Simulation summary

HfAu₂BaSe₄ (space group I222, #23) by PET-OMAD-S (machine-learned potential) → lowest optical-branch frequency at the BZ center (negative for an imaginary mode) 23.45 cm⁻¹
Zn₅Hg₂Se₇ (space group I4̄m2, #119) by PBEsol → lowest optical-branch frequency at the BZ center (negative for an imaginary mode) 14.01 cm⁻¹
Sn₆H₁₂N₃OP (space group R3m, #160) by MACE-MPA-0+D3(BJ) (machine-learned potential) → lowest optical-branch frequency at the BZ center (negative for an imaginary mode) 25.90 cm⁻¹
Pd₃SrGe (space group Imma, #74) by PET-OMat-S (machine-learned potential) → lowest optical-branch frequency at the BZ center (negative for an imaginary mode) 51.43 cm⁻¹
Ru2AgSn4 (space group R-3m) by PET-MAD-S 1.6 (machine-learned potential) → lowest optical-branch frequency at the BZ center (negative for an imaginary mode) 70.40 cm⁻¹
Au₂Mg₅Ba (space group Immm, #71) by MACE-MPA-0 (machine-learned potential) → lowest optical-branch frequency at the BZ center (negative for an imaginary mode) 55.07 cm⁻¹
BiCs₂SbO₄ (space group C2, #5) by MACE-MPA-0+D3(BJ) (machine-learned potential) (remark: doubtful: it relaxed to a cell whose proportions differ from the given one's by over 8%) → lowest optical-branch frequency at the BZ center (negative for an imaginary mode) 53.44 cm⁻¹
Cu₆Ti₂B (space group Fm3̄m, #225) by PET-OMat-S (machine-learned potential) → lowest optical-branch frequency at the BZ center (negative for an imaginary mode) 43.47 cm⁻¹
MoNbF₆ (space group Fm3̄m, #225) by PET-OMat-S (machine-learned potential) → lowest optical-branch frequency at the BZ center (negative for an imaginary mode) -36.19 cm⁻¹
Co2AlCu (space group P4mm) by PET-OMat-S (machine-learned potential) → lowest optical-branch frequency at the BZ center (negative for an imaginary mode) 167.3 cm⁻¹
alpha-KrF2 (space group I4/mmm), at 2 GPa by rVV10 → lowest optical-branch frequency at the BZ center (negative for an imaginary mode) 168.2 cm⁻¹
RuGe₃O₈ (space group Immm, #71) by SevenNet-l3i5 (machine-learned potential) → lowest optical-branch frequency at the BZ center (negative for an imaginary mode) 137.9 cm⁻¹